Computed values

monoclinic ScAlO3 (010) in P2_1/m, no. 11, t_film = 8.1 Å by DFT-r2SCAN => surface energy γ 1.68 J/m²
monoclinic GaAlBAs3 (010) in Cm, no. 8, t_film = 9.4 Å by r2SCAN+rVV10 => surface energy γ 0.89 J/m²
ReO3-type CaZrF6 (001), t_film = 4.3 Å by DFT-PBEsol => surface energy γ 0.36 J/m²
cubic TiMn2Sb (110) in Fm-3m, no. 225, t_film = 4.2 Å by vdW-DF2 (remark: doubtful: it includes the strain energy of another functional's geometry) => surface energy γ 0.68 J/m²